First-principles data

At the r²SCAN level, paired B-on-Y and Y-on-B antisites in orthorhombic YBO2Se (Cmc21, #36) (charge: 0) (remark: ends as another defect, in which an exchanged atom lies far from the site that it was given) shows a ΔE for site exchange of a nearby atom pair of 4.64 eV.

At the r²SCAN level, the langasite-type La3Zn3Ge2SbO14 (10-10) surface (O-terminated, with La beneath) shows an average surface stress (f_xx + f_yy)/2 (positive in tension) of -0.4 N/m.

At the r²SCAN level, the orthorhombic ZnGeAsP (011) surface (I212121, #24) (terminated by half a layer of As, with Zn beneath) shows an averaged surface energy E_surf of 0.89 J m-2, a surface LUMO depth below the bulk conduction band minimum of 0.82 eV and an azimuthally averaged mean surface stress (tensile > 0) of 2.4 N/m.

At the r2SCAN+rVV10 level, monoclinic C4H5CdN3O6 (P21/c, #14) shows an exfoliation energy of the unrelaxed monolayer of 61.4 meV/Å², a repeat distance per layer in the bulk of 7.38 Å and a nearest atom-pair distance across the interlayer gap of 1.64 Å.

At the r2SCAN+rVV10 with HSE06 band edges level, F replacing Te in monoclinic Cu2Al2Te3S (C2, #5) (site 2a at 0 0.73 0, in the growth that favours it most) shows an E_form (E_F at midgap) of 2.53 eV.

At the HSE level, the orthorhombic LaGaOS2 (011) surface (Pbcm, #57) (GaS-terminated, with La beneath, from the bulk band edges) shows a VBM depth below vacuum of 5.74 eV.

According to r2SCAN+rVV10 with HSE06 band edges, antisite Tl on the Te sublattice in rhombohedral TlLuTe2 (R-3m, #166) (in the growth that favours it most) has an energy of formation for net charge -3 with the electron chemical potential at the VBM of 3.58 eV.

According to r2SCAN+rVV10, Ba2RhGe (R3m) has an enthalpy of formation of -0.55 eV/atom.

According to HSE, the (001) face of orthorhombic rubidium magnesium phosphate (RbMgPO4) (Pnma, #62) (O-terminated, with Rb beneath, from the bulk band edges) has an EA of 0.50 eV.

At the r²SCAN level, a random substitutional alloy of In0.75Sc1.25O3 (Ia-3, #206) shows an enthalpy of formation of -3.08 eV/atom.

According to r2SCAN+rVV10 with HSE06 band edges, N on Te's site in Ag2InAlTe4 (I-4) (in the growth that favours it most) has an E_form (E_F at midgap) of 3.48 eV.

According to r²SCAN, a random substitutional alloy of Fe3B0.75C0.25 (Pnma, #62) has a mixing energy of 5.8 meV per atom, a ΔH_mix/[x(1 − x)] of 0.123 eV per shared site, a total spin moment per atom of 1.80 μB per atom, a mass density of 7.52 g cm⁻³ and a relative volume of mixing ΔV_mix/V_Vegard of -0.1 %.

At the r2SCAN with HSE06 band edges level, the O vacancy in A-type yttrium oxide (site 1a at 0 0 0) (remark: further charges may be stable) shows a PL FWHM (300 K, hole capture, initial charge 0) of 0.53 eV.

At the r²SCAN level, the (11-20) surface of SrMo6S8 (R-3) (ending in S over S) shows an E_surf of 0.53 J m-2.

According to r2SCAN+rVV10 with HSE06 band edges, Cl on Se's site in GeAsSe (Pnna) has a N_unpaired (q = +1) of 0.00, a N_unpaired (q = 0) of 1 and a N_unpaired (q = -1) of 0.00.

According to r²SCAN, the orthorhombic Hf3TiN2 (001) surface (Amm2, #38) (Hf-terminated, with Hf2N beneath) has an electron work function of 3.55 eV.

At the r2SCAN+rVV10 level, rhombohedral PbSb2Po4 (R-3m, #166) shows an energy per unit area required to peel a layer from the bulk of 26.2 meV/Å², an exfoliation energy of 65 meV per atom and an ionization potential of the 2D sheet of 4.72 eV.

According to HSE, the Sr vacancy in rhombohedral strontium titanate (SrTiO3) (R-3c, #167) (remark: By its imaginary polar vibration the perfect crystal would distort at 0 K, and these numbers are for the undistorted form) has a (2+/2-) level relative to the valence band maximum of 0.66 eV and a (2+/2-) level's depth below the conduction band minimum of 2.75 eV.

According to r2SCAN with HSE06 band edges, tetragonal BeCdGe2P4 (I-4, #82) has a Fermi-level limit for hole doping measured upward from the top of the valence band of 0.27 eV and an n-type doping limit below the CBM of 0.16 eV.

At the r2SCAN+rVV10 level, the hexagonal CaAgSb (10-10) surface (P63mc, #186) (terminated by half a layer of Ca, with AgSb beneath) shows an E_surf of 1.07 J m-2.

At the r²SCAN level, the LiMgPdSn-type CrFeCoGa (100) surface (CrGa-terminated, with FeCo beneath) shows an electron work function of 3.98 eV.

At the r2SCAN+rVV10 level, triclinic Na5P3O10·6H2O (P-1, #2) shows an exfoliation energy of the unrelaxed monolayer of 87.5 meV/Å², a repeat distance per layer in the bulk of 10.18 Å and a nearest atom-pair distance across the interlayer gap of 1.77 Å.

According to r2SCAN with HSE06 band edges, the Ge vacancy in orthorhombic copper cadmium germanium selenide (remark: further charges may be stable) has a (-/2-) level relative to the valence band maximum of 0.47 eV and a (-/2-) level's depth below the conduction band minimum of 0.47 eV.

According to r2SCAN with HSE06 band edges, Li in an interstitial position in monoclinic vanadium pentoxide (V2O5) (Cc, #9) (remark: further charges may be stable) has a (+/0) level relative to the valence band maximum of 2.62 eV and a (+/0) level's depth below the conduction band minimum of 0.36 eV.